Simulation summary

interstitial O in amorphous In-Ga oxide (In:Ga = 1:1), at a site where it rests at charge 0 as a peroxide ion, with O bonded to Ga at 1.91 Å, In at 2.34 Å, and O bonded to In at 2.13 Å, In at 2.28 Å
functional: DD-PBE0
remark: a learned potential made the glass; not checked against measurements, and a related check on crystals missed; a single hole may be bound too weakly; one site in one model; includes a lasting rearrangement of the glass
charge-state transition level (0/-) under the CBM: 1.35 eV
charge-state transition level (-/2-) under the CBM: 1.88 eV
charge-state transition level (0/-) referenced to the VBM: 2.39 eV
charge-state transition level (-/2-) referenced to the VBM: 1.87 eV

HCN(ads) → CH(ads) + N(ads) on Al-terminated RuAl(100)
functional: optB88-vdW//rev-vdW-DF2
remark: not checked against measurements
reaction energy with each species adsorbed separately: 0.32 eV

clean (0001) surface of ruthenium, N atom (bonded to 2 C and Zr) of intact adsorbed Zr(NMe2)4, coverage 0.99 × 10¹⁴ cm⁻²
functional: RPBE ΔSCF on r2SCAN+rVV10 geometries
remark: not checked against measurements; the hole is probably overscreened in this small cell; a charge-transfer final state, so the main line may lie higher
N 1s core-level shift with respect to N bound to 2 C and Zr in gaseous TDMAZ after adding the adsorbate-free surface's work function: -0.05 eV

dissociative electron attachment to gas-phase HfH2F2 yielding F⁻ and HfH2F
functional: B2GP-PLYP-D3(BJ)//ωB97X-D3(BJ)
remark: not checked against measurements; a structure keeps a stray imaginary mode
0 K thermochemical threshold energy: 3.90 eV

Ba-substituted polar orthorhombic ZrO2 with Ba on 3.12% of cation sites and 1.56% of the O sites vacant to compensate it, (111) thin film under +2% epitaxial strain, equal biaxial, one Zr31BaO63 SQS supercell, single-domain, Cartesian 1 along the longest lattice vector of the polar cell, 3 along +P with fluorite as the zero of polarization
functional: r2SCAN meta-GGA
remark: not checked against measurements
stiffness tensor element c11: 244 GPa
stiffness tensor element c22: 333 GPa
stiffness tensor element c33: 340 GPa
stiffness tensor element c23: 102 GPa
stiffness tensor element c13: 60 GPa
stiffness tensor element c12: 82 GPa

single Sr adatom on freestanding graphene with a four-atom hole (one C and its three neighbours) passivated by one H per rim atom (6 rim atoms), at the saddle point for penetration through the sheet
functional: r2SCAN+rVV10
perpendicular distance from the mid-plane of the sheet: 0.01 Å
Bader effective charge of Sr, positive for electron loss: 1.53 e
atomic moment of strontium by Hirshfeld analysis: 0.00 μB
total spin moment M_tot: 0 μB
closest Sr–H distance: 2.15 Å
closest Sr–C distance: 2.54 Å

gaseous PtI2
functional: ωB97M-V//PBE0-D3(BJ)
remark: spin-orbit coupling is treated only roughly
spin-state splitting E_BS-singlet − E_triplet: 21.5 kJ mol⁻¹

the gas-phase reaction Ge(NHMe)4 → GeH(NHMe)3 + HN=CH2
functional: r2SCAN-D4//PBE0-D3(BJ)
remark: not checked against measurements
ΔH_rxn at 298 K: 132.2 kJ mol⁻¹

Ti(OH)4(H2O)2 + C5H9NO4 = Ti(C5H7NO4)(OH)2(H2O) + 3 H2O (aqueous), ligand, in any protonation state: L-glutamate
functional: ωB97M-V/SMD//B3LYP-D4 with 12 explicit outer waters plus a DLPNO-CCSD(T) correction found without them
remark: not checked against measurements, and ωB97M-V/SMD's mean absolute error on binding constants is 1.8 log units
log K value for the reaction at 25 °C: 5.6

PdAl2 (Fm-3m)
functional: r2SCAN+rVV10//rev-vdW-DF2
remark: counts from a falsely ferromagnetic state of an element
heat of formation: -0.61 eV atom⁻¹

chlorinated rutile TiO2(110), with 2.6 terminal Cl and 2.6 bridging Cl per nm²
functional: HSE06 ΔSCF on r2SCAN+rVV10 geometries
remark: its lab check passed, but had no case like this; the substrate's Ti line converged slowly; its calibration, in a metal, may not carry over
interior Ti 2p3/2 XPS peak position (ca. 6 Å deep) on a vacuum-referenced binding-energy scale calibrated with one measured line: 464.74 eV

aqueous conversion of [WO2(HPO4)(OH)(H2O)2]⁻ (distorted octahedral, singlet, ligand bound by 1 phosphoryl O, protonated at phosphoryl O) to [WO2(HPO4)(OH)(H2O)]⁻ (octahedral, singlet, ligand bound by 2 phosphoryl O, protonated at phosphoryl O), balanced by liquid water; ligand, in any protonation state: phosphate
functional: ωB97M-V/SMD//B3LYP-D4 with no outer waters
remark: not checked against measurements
standard-state Gibbs free energy change (25 °C): -8.5 kJ mol⁻¹

hydroxylated α-cristobalite SiO2(101) with 4.9 single silanols per nm², reaction O-AlEt2* + H2O → O-AlEt(OH)* + C2H6 (co-reactant's ligand exchange; following O-H* + AlEt3 → O-AlEt2* + C2H6; the grafted Al is bonded to one O and one OH of the surface), A = 1.63 nm² per surface cell
functional: r2SCAN+rVV10
ZPE shift of the forward reaction barrier, from the adsorbed state: -0.13 eV
ZPE contribution to the saddle-point energy relative to the separated reactants: -0.02 eV
ZPE(adsorbed state before reaction) − ZPE(separated reactants): 0.11 eV
zero-point correction to ΔE_rxn, from the separated reactants to the separated products: 0.06 eV

reaction chd* → cyclo[CH2CHCHCHCHCH]* + H* on Mo/N-terminated β-Mo2N(001), chd: 1,3-cyclohexadiene
functional: rev-vdW-DF2
C-H bond length in the transition state (breaking bond): 1.53 Å
rigid-slab imaginary frequency at the first-order saddle point, given as a positive number: 849 cm^-1
net Bader charge on the adsorbate in the activated complex: -0.83 e
E_ZPE(TS) − E_ZPE(IS): -0.14 eV

W((CH3)3CN)2(CH3NCH2)(N(CH3)2) adsorbed on Si-terminated tetragonal WSi2(112)
functional: r2SCAN+rVV10//rev-vdW-DF2
remark: the same calculation in rev-vdW-DF2 missed its lab check
formation energy ΔE_f with respect to solid tungsten and gaseous CH4, NH3 and H2: 8.56 eV

amorphous In-Zn-O with In:Zn = 1:3, Zn atom (neighbours O at 1.89, 1.96 and 2.01 Å; nearest metal In at 2.86 Å; 2.28 Å from the defect) at an O vacancy (charge +1; the missing O was bonded to 4 Zn; nearest metals Zn at 1.9 Å, Zn at 2.1 Å, Zn at 2.3 Å, Zn at 2.4 Å and Zn at 3.4 Å)
functional: LAK on r2SCAN geometries
remark: a learned potential made the glass; the structure isn't a minimum in HSE06; it may ionize in a larger cell; this form is never the stable one in HSE06
s-like net spin within the atom's PAW radius: 0.004 electrons
p-orbital spin population in the atom's PAW sphere: 0.011 electrons
on-site d spin population (PAW sphere): 0.010 electrons

amorphous-phase Nb2O5, 5 cells, 105 atoms per cell
functional: r2SCAN+rVV10
remark: a learned potential made the glass
density: 4.39 g/cm³

amorphous indium gallium zinc oxide with an atomic ratio of In:Ga:Zn = 1:2:1, O atom (bonded to 2 Ga and 1 Zn; 3.98 Å from the defect) at an O vacancy holding one H (charge -1; as H on metal; the missing O was bonded to 3 Ga; nearest metals In at 1.6 Å, Zn at 1.7 Å, In at 2.6 Å, Ga at 2.7 Å and Zn at 3.9 Å)
functional: r2SCAN meta-GGA
remark: not checked against measurements; a learned potential made the glass; metals trap two of the electrons, and in HSE06 such forms are almost never as stable as charge +1; without the cell's charged background, about 0.2 eV higher per unit of positive charge; with the core hole its sign may differ
initial-state ΔBE(O 1s) vs. the O mean in the defect-free film: 0.16 eV
O 1s BE shift (initial state only, same atom, defective minus pristine): -0.04 eV

gaseous TaCl(OEt), name: chloro(ethoxo)tantalum
functional: ωB97M-V//ωB97X-D3(BJ)
remark: not checked against measurements; a ground state's spin is unsure
VDE (anion): 1.26 eV

W (Pm-3n, no. 223), vacancy-assisted aluminum migration, on the W sublattice, in a pair with one W vacancy
functional: PBEsol on r2SCAN geometries
remark: not checked against measurements
migration energy along [010]: 2.73 eV
upper bound on the migration barrier for three-dimensional diffusion: 2.74 eV
highest transition-state energy among the impurity hops, referenced to the ground-state impurity–vacancy complex: 2.36 eV
E_b(solute–vacancy), with E_b > 0 for attraction: 0.08 eV

MoSi2 (I4/mmm, no. 139), (110) surface, axes: 3.2 × 3.2 × 7.9 Å
functional: RPBE//rev-vdW-DF2
remark: not checked against measurements
E_surf: 2.01 J/m²

bare Cu(111) surface relative to amorphous SiO2 with 4.1 OH nm⁻², initial uptake of Hf(NO3)4 after the inhibitor acetylacetone (enol) (100 Pa; a layer with a one-molecule gap in each cell wherever it stays), at 10 Pa precursor
functional: transition-state theory on rev-vdW-DF2//r2SCAN+rVV10 (no better than guessing on published processes)
remark: this method missed its lab check on sticking probabilities; first steps on ideal surfaces, not a film's selectivity; one patch of a glass that a learned potential made; the slab has a lower form; this approach missed its lab check on selectivity; uptake on Cu(111) may be too high
decadic logarithm of the uptake rate ratio r(Cu(111))/r(SiO2) at 150 °C: 4.7
decadic logarithm of the uptake rate ratio r(Cu(111))/r(SiO2) at 250 °C: 5.0
decadic logarithm of the uptake rate ratio r(Cu(111))/r(SiO2) at 350 °C: 5.2

amorphous indium zinc oxide (In:Zn = 1:1 in atomic ratio) with interstitial hydrogen, model 1 (162 atoms/cell), Fermi level at E_C, reservoir ½H2
functional: r2SCAN meta-GGA
remark: a learned potential made the glass; not checked against measurements
minimum formation energy among the sites for charge +1: -1.32 eV
formation energy of the charge -1 defect at its most stable site, with only hydrides counted in the -1 state: 1.01 eV

Si(001)–SiO2 interface model 2, Si dangling bond (backed by three Si, a model of the Pb1 centre) (charge +1; 1.4 Å into the Si from the interface; nearest its centre are Si at 0.0 Å, Si at 2.3 Å and Si at 2.3 Å) in a stack
functional: PBEsol on HSE06 geometries
remark: atoms' shifts narrowly missed their lab check; one small model of the interface
defect-induced Si 2p BE shift in the initial-state approximation (one atom, 3.4 Å from the defect center): 0.53 eV
defect-induced chemical shift of the oxygen 1s binding energy (initial state, one atom, lower-valued of 2 environments at 3.5 Å from the defect centre): 0.25 eV
defect-induced O 1s core-level binding energy shift (initial-state approximation, single atom at 3.5 Å from the defect centre, higher-valued of 2 groups there): 0.44 eV
defect-induced Si 2p BE shift in the initial-state approximation (one atom, 3.8 Å from the defect center): 0.36 eV
defect-induced O 1s BE shift in the initial-state approximation (one atom, 3.9 Å from the defect center): 0.26 eV
change in Si 2p binding energy on introducing the defect (initial-state model, 3-atom average at 3.9 Å from the defect centre): 0.32 eV